Simulation summary

bare GaN(10-10), ordered monolayer of the alcohol C8H18O (R-OH → RO* + H*, R = octyl, H* on a surface anion); rev-vdW-DF2 (remark: not checked against measurements; a small difference, which magnifies errors); reaction energy per added molecule (on going from 2.43 to 3.04 per nm², negative if favourable): -3.4 eV; reaction energy per added molecule (on going from 3.04 to 4.06 per nm², negative if favourable): -3.0 eV
bare tetragonal SrTiO3(001), SrO-ended, ordered monolayer of the phosphonic acid C4H11O3P (R-PO(OH)2 → RPO3H* + H*, R = butyl, H* on a surface anion); r²SCAN+rVV10 on rev-vdW-DF2 geometries (remark: not checked against measurements; a small difference, which magnifies errors; at one density or more, protons moved, so the layer isn't quite the equation's product; at one density or more, includes a rearrangement of the surface); reaction energy per added molecule (on going from 2.20 to 3.30 per nm², negative if favourable): -2.4 eV
bare (11̄02) surface of α-Al₂O₃, ordered monolayer of the carboxylic acid C11H5F17O2 (R-COOH → RCOO* + H*, R = 1H,1H,2H,2H-perfluorodecyl, H* on a surface anion); optB88-vdW on rev-vdW-DF2 geometries (remark: not checked against measurements; a small difference, which magnifies errors); reaction energy per added molecule (on going from 2.05 to 2.74 per nm², negative if favourable): -4.2 eV; reaction energy per added molecule (on going from 2.74 to 3.08 per nm², negative if favourable): -4.1 eV
bare Al(111), ordered monolayer of the phosphonic acid C10H6F17O3P (R-PO(OH)2 → RPO3H* + ½ H2, R = 1H,1H,2H,2H-perfluorodecyl); rev-vdW-DF2 (remark: not checked against measurements; a thicker slab binds a little more weakly; a small difference, which magnifies errors); reaction energy per added molecule (on going from 2.42 to 2.90 per nm², negative if favourable): -3.3 eV; reaction energy per added molecule (on going from 2.90 to 3.63 per nm², negative if favourable): -2.5 eV
bare Ta(110), ordered monolayer of the sulfonic acid C18H38O3S (R-SO3H → RSO3* + ½ H2, R = octadecyl); BEEF-vdW on rev-vdW-DF2 geometries (remark: not checked against measurements; a small difference, which magnifies errors); reaction energy per added molecule (on going from 3.72 to 4.35 per nm², negative if favourable): -3.3 eV; reaction energy per added molecule (on going from 4.35 to 5.21 per nm², negative if favourable): -1.6 eV
bare Ag(111), ordered monolayer of the thiol C6HF5S (R-SH → RS* + ½ H2, R = pentafluorophenyl); BEEF-vdW on rev-vdW-DF2 geometries (remark: not checked against measurements; without the metal adatoms that real thiolates bind; a small difference, which magnifies errors); reaction energy per added molecule (on going from 2.78 to 3.47 per nm², negative if favourable): -0.6 eV; reaction energy per added molecule (on going from 3.47 to 3.97 per nm², negative if favourable): 0.0 eV
adsorbate-free monoclinic ZrO₂(1̄11) surface, ordered monolayer of the alcohol C8H18O (R-OH → RO* + H*, R = octyl, H* on a surface anion); rev-vdW-DF2 (remark: not checked against measurements; a small difference, which magnifies errors; at one density or more, protons moved, so the layer isn't quite the equation's product); reaction energy per added molecule (on going from 2.25 to 4.51 per nm², negative if favourable): -1.6 eV
bare wurtzite ZnO(10-10), ordered monolayer of the thiol C11H24S (R-SH → RS* + H*, R = undecyl, H* on a surface anion); optB88-vdW on rev-vdW-DF2 geometries (remark: not checked against measurements; a small difference, which magnifies errors); reaction energy per added molecule (on going from 2.98 to 3.98 per nm², negative if favourable): -3.0 eV; reaction energy per added molecule (on going from 3.98 to 4.47 per nm², negative if favourable): -2.2 eV
OH/NH-terminated β-Si₃N₄(0001) (6.0 and 6.0 nm⁻², respectively), ordered monolayer of the silanetriol C12H25F3O3Si (O-H* + R-Si(OH)3 → O-Si(OH)2R* + H2O, R = 12,12,12-trifluorododecyl); r²SCAN+rVV10 on rev-vdW-DF2 geometries (remark: not checked against measurements; the silanes aren't cross-linked; the uncoated surface has a lower, rebuilt form; a small difference, which magnifies errors); reaction energy per added molecule (on going from 2.00 to 4.00 per nm², negative if favourable): -0.8 eV
clean Rh(111), ordered monolayer of the alcohol C8H18O (R-OH → RO* + ½ H2, R = octyl); BEEF-vdW on rev-vdW-DF2 geometries (remark: not checked against measurements; a small difference, which magnifies errors); reaction energy per added molecule (on going from 4.02 to 4.60 per nm², negative if favourable): 0.4 eV; reaction energy per added molecule (on going from 4.60 to 5.36 per nm², negative if favourable): -0.2 eV
bare WC(0001), ending in W, ordered monolayer of the amine C10H6F17N (R-NH2 → RNH2*, R = 1H,1H,2H,2H-perfluorodecyl); optB88-vdW on rev-vdW-DF2 geometries (remark: not checked against measurements; a small difference, which magnifies errors); reaction energy per added molecule (on going from 2.28 to 2.73 per nm², negative if favourable): -2.4 eV; reaction energy per added molecule (on going from 2.73 to 3.42 per nm², negative if favourable): -2.7 eV
bare TiN(100), ordered monolayer of the carboxylic acid C12H25NO2 (R-COOH → RCOO* + ½ H2, R = 11-aminoundecyl); BEEF-vdW on rev-vdW-DF2 geometries (remark: not checked against measurements; a small difference, which magnifies errors); reaction energy per added molecule (on going from 3.20 to 3.74 per nm², negative if favourable): -3.6 eV; reaction energy per added molecule (on going from 3.74 to 4.48 per nm², negative if favourable): -2.6 eV